DFT results

At the LDA (VWN) level, tetragonal LaMn2Si2C (P4/mmm) (nonmagnetic calculation) (remark: doubtful: it includes the strain energy of another functional's geometry) shows an energy relative to the FM-initialized state of -0.68 meV per Mn atom.

According to rev-vdW-DF2, MnGe4S5 (I4) (no spin) has an energy relative to the FM-initialized state of 1551 meV per Mn atom.

At the DFT (LDA) level, trigonal Zr2PdMn3Al2 (P3m1) (nonmagnetic calculation) (remark: doubtful: it includes the strain energy of another functional's geometry) shows an energy relative to the FM-initialized state of -357.3 meV per Mn atom.

According to BEEF-vdW, monoclinic La2Mn2Al2C (C2/m) (collinear AFM, moments changing sign from one (010) plane to the next) (remark: doubtful: it includes the strain energy of another functional's geometry) has an energy relative to the FM-initialized state of 16.89 meV per Mn atom.

At the DFT (LDA) level, trigonal MnZnS2 (P3m1) (nonmagnetic calculation) (remark: doubtful: it includes the strain energy of another functional's geometry) shows an energy relative to the FM-initialized state of 120.7 meV per Mn atom.

According to DFT (r2SCAN), CdMnSSe (Pmm2) (spins alternating (010) planes) (remark: doubtful: it includes the strain energy of another functional's geometry) has an energy relative to the FM-initialized state of -61.74 meV per Mn atom.

According to DFT (r2SCAN), tetragonal CaMn2P2 (I4/mmm) (collinear AFM, moments changing sign from one (001) plane to the next) (remark: doubtful: it includes the strain energy of another functional's geometry) has an energy relative to the FM-initialized state of 6.09 meV per Mn atom.

At the hybrid DFT (HSE06) level, tetragonal LaMnAl6 (P4/mmm) (collinear AFM, moments changing sign from one (110) plane to the next) (remark: doubtful: it includes the strain energy of another functional's geometry) shows an energy relative to the FM-initialized state of 197.3 meV per Mn atom.

According to DFT (r2SCAN), tetragonal Pd8Mn (I4/mmm) (collinear AFM, moments changing sign from one (001) plane to the next) (remark: doubtful: it includes the strain energy of another functional's geometry) has an energy relative to the FM-initialized state of 36.97 meV per Mn atom.

According to DFT (r2SCAN), trigonal InMnGaCl6 (P312) (collinear AFM, moments changing sign from one (10-10) plane to the next) (remark: doubtful: it includes the strain energy of another functional's geometry) has an energy relative to the FM-initialized state of 0.01 meV per Mn atom.

At the DFT (r2SCAN) level, Sr2Mn3Bi2O2 (I4/mmm) (spins alternating (100) planes) (remark: doubtful: it includes the strain energy of another functional's geometry) shows an energy relative to the FM-initialized state of -436.6 meV per Mn atom.

At the optB88-vdW level, tetragonal Sc4Mn4PbSi3 (I4mm) (collinear AFM, moments changing sign from one (110) plane to the next) (remark: doubtful: it includes the strain energy of another functional's geometry) shows an energy relative to the FM-initialized state of 13.20 meV per Mn atom.

At the DFT (r2SCAN) level, trigonal KMnBiCl6 (P312) (nonmagnetic calculation) shows an energy relative to the FM-initialized state of 3601 meV per Mn atom.

According to DFT (r2SCAN), cubic Rb2MgMnF6 (Fm-3m) (nonmagnetic calculation) has an energy relative to the FM-initialized state of 3851 meV per Mn atom.

According to MS-B86bl, cubic trimanganese silicide (Mn3Si) (Pm-3n) (nonmagnetic calculation) (remark: doubtful: it includes the strain energy of another functional's geometry) has an energy relative to the FM-initialized state of 18.68 meV per Mn atom.

At the DFT (r2SCAN) level, trigonal Mn2Ga3 (P-3m1) (collinear AFM, moments changing sign from one (11-20) plane to the next) (remark: doubtful: it includes the strain energy of another functional's geometry) shows an energy relative to the FM-initialized state of 116.7 meV per Mn atom.

According to DFT (LDA), rhombohedral MnGeTe3 (R-3) (nonmagnetic calculation) (remark: doubtful: it includes the strain energy of another functional's geometry) has an energy relative to the FM-initialized state of 235.9 meV per Mn atom.

According to hybrid DFT (HSE06), orthorhombic Mn2AlGaGe2 (Imma) (nonmagnetic calculation) (remark: doubtful: it includes the strain energy of another functional's geometry) has an energy relative to the FM-initialized state of 1174 meV per Mn atom.

According to DFT (r2SCAN), monoclinic Nb2MnSe4 (C2/m) (collinear AFM, moments changing sign from one (010) plane to the next) (remark: doubtful: it includes the strain energy of another functional's geometry) has an energy relative to the FM-initialized state of -10.24 meV per Mn atom.

According to LAK, tetragonal La2MnPt3As4 (P-4m2) (nonmagnetic calculation) (remark: doubtful: it includes the strain energy of another functional's geometry) has an energy relative to the FM-initialized state of 1975 meV per Mn atom.

According to hybrid DFT (HSE06), orthorhombic Mn2HfTeO8 (Cmmm) (nonmagnetic calculation) (remark: doubtful: it includes the strain energy of another functional's geometry) has an energy relative to the FM-initialized state of 2237 meV per Mn atom.

At the RPA@PBEsol level, tetragonal MnGe2 (P4/mmm) (nonmagnetic calculation) (remark: doubtful: it includes the strain energy of another functional's geometry) shows an energy relative to the FM-initialized state of 14.02 meV per Mn atom.

At the DFT (LDA) level, rhombohedral Cd3MnTe4 (R3m) (collinear AFM, moments changing sign from one (10-10) plane to the next) (remark: doubtful: it includes the strain energy of another functional's geometry) shows an energy relative to the FM-initialized state of -102.8 meV per Mn atom.

At the WC level, tetragonal Sc5MnPd4 (P4/mmm) (nonmagnetic calculation) (remark: doubtful: it includes the strain energy of another functional's geometry) shows an energy relative to the FM-initialized state of 69.61 meV per Mn atom.